## α-cristobalite SiO2(101) with a single-silanol density of 4.9 nm⁻², band of the torsion of OH bonded to Si (mixed with the bend of OH bonded to Si; the higher in wavenumber of 2 such; one mode per cell) at the reacting site after the step Hf-O-H* + SiH(NMe2)3 → Hf-O-SiH(NMe2)2* + HNMe2 (earlier: HfCl4 binds at O-H and loses Cl as HCl, then H2O replaces the grafted group's Cl with OH, releasing HCl (three times)), 1.6 nm² cell
rev-vdW-DF2 results
remark: such values missed their lab check in r2SCAN+rVV10; the product may have lower forms
harmonic wavenumber: 904 cm-1